Pd2TlSe3 (R-3m, #166) was studied in r2SCAN+rVV10, where its heat of formation equals -0.43 eV atom⁻¹. Al-doped 4H-SiC (10^19.5 cm⁻³) grown at 2000 °C with an anion share of 1 was studied in r2SCAN, where its log₁₀ of the hole density in cm⁻³ equals 18.75, its log₁₀ of the charge carried by compensating defects in e per cm³ equals 13.9, its decimal logarithm of the solubility in atoms per cubic centimetre equals 20.47 and its chemical-potential supersaturation equals -0.899 eV. cubic SnBaO3(110) (Pm-3m, #221) was studied in r2SCAN+rVV10, where its surface energy γ equals 1.69 J/m². A neutral Si vacancy in Li2SiO3 (C2221) (Si-rich) was studied in PBEsol, where its defect formation energy equals 11.65 eV. Y5Pd2Tl (P4/mmm) was studied in r2SCAN (remark: the magnetic order is undecided), where its net magnetic moment μ equals 0.00 μ_B/atom. TiN: the TiN(001) surface with 3 Al added and 1 N removed, structure 2ec6b6 was studied in PBEsol, where its relative energy (starting structure = 0) equals 0.00 eV. Within r2SCAN, V2Ba2NaKO8 (P-3m1, #164) is found to have a high-frequency dielectric constant ε_∞ (r2SCAN) of 3.23. InLiSe2 (R-3m, #166) was studied in r2SCAN+rVV10, where its volume equals 21.3 Å^3/atom.